Calculated properties

Formula  Space group  System  Functional  Ionization energy [eV]
Sc<sub>2</sub>Ga<sub>4</sub>O<sub>9</sub>  C2/m  (100) surface plane  r2SCAN meta-GGA  7.24
Ag<sub>2</sub>Mo<sub>4</sub>S<sub>9</sub>  P2<sub>1</sub>  (001) surface plane  r2SCAN+rVV10  5.42
Li2Pb3Cl8  C2/m  (100) surface  r2SCAN meta-GGA  7.43
MoSi<sub>2</sub>O<sub>7</sub>  P2/c  (010) surface plane  r2SCAN+U+rVV10  8.67
Cd2V2O7  I41md  (100) surface  r2SCAN+U  6.55
strontium nitride fluoride  R-3m  (10-14) surface plane  r2SCAN meta-GGA  2.58
orthorhombic LaFeO3  Pnma  (100) surface  r2SCAN+U+rVV10  5.76
Cs<sub>2</sub>Cd<sub>3</sub>Te<sub>4</sub>  Ibam  (001) surface plane  r2SCAN+rVV10  3.08
CuPaO4  I4/mcm  (001) surface  r2SCAN meta-GGA  7.20
NaLiMgSnSe4  P21  (101) surface  r2SCAN+rVV10  5.58
disodium dimolybdate  C2/m  (110) surface plane  DFT (PBEsol)  7.37
Cd<sub>15</sub>PdTe<sub>15</sub>  Pmn2<sub>1</sub>  (010) surface plane  r2SCAN meta-GGA  4.95
HgBeTe2  I-42d, tetragonal  (1 0 2) surface  r2SCAN+rVV10  5.36
pyroxmangite (manganese(II) metasilicate)  -  (01-1) surface plane  r2SCAN+U  5.84
GeSi  P2<sub>1</sub>  (001) surface plane  r2SCAN meta-GGA  5.03
antifluorite lithium sulphide  Fm-3m  (111) surface plane  r2SCAN meta-GGA  4.80